Computed values

r2SCAN meta-GGA gives ZrTaO3F3 in R3 (no spin) a ρ of 4.85 g/cm^3 and an energy of cohesion of 6.68 eV per atom.
DFT (PBE) gives rhombohedral Ba3Bi2O6 in R-3, rhombohedral a ρ of 6.46 g/cm^3, a formation energy with respect to competing phases of 24 meV atom⁻¹ and an energy of cohesion of 4.67 eV per atom.
r2SCAN meta-GGA gives orthorhombic NbNiGa in Cmcm, orthorhombic a ρ of 8.80 g/cm^3, an energy of cohesion of 5.06 eV per atom and a density of states at the Fermi energy of 0.64 per eV per atom.
r2SCAN meta-GGA predicts that tetragonal Ni2PtH5 in I-4m2, tetragonal has a ρ of 9.88 g/cm^3, an energy of cohesion of 3.19 eV per atom and a density of states at the Fermi energy of 0.191 per eV per atom.
r2SCAN meta-GGA gives LuNiGe2 in Immm a ρ of 9.35 g/cm^3, a formation energy with respect to competing phases of -22 meV atom⁻¹, an energy of cohesion of 4.85 eV per atom and a density of states at the Fermi energy of 0.34 per eV per atom.
r2SCAN meta-GGA predicts that orthorhombic La2Ni2Sn in Immm, orthorhombic has a ρ of 7.67 g/cm^3, a formation energy with respect to competing phases of 46 meV atom⁻¹, an energy of cohesion of 4.62 eV per atom and a density of states at the Fermi energy of 0.45 per eV per atom.
DFT (PBE) predicts that triclinic MoCl3·H2O in P-1, triclinic has a ρ of 2.58 g/cm^3, a formation energy with respect to competing phases of 11 meV atom⁻¹ and an energy of cohesion of 3.60 eV per atom.
r2SCAN meta-GGA gives CoNiBe2 in P4/mmm a ρ of 6.59 g/cm^3, a formation energy with respect to competing phases of -13 meV atom⁻¹, an energy of cohesion of 4.59 eV per atom and a density of states at the Fermi energy of 0.39 per eV per atom.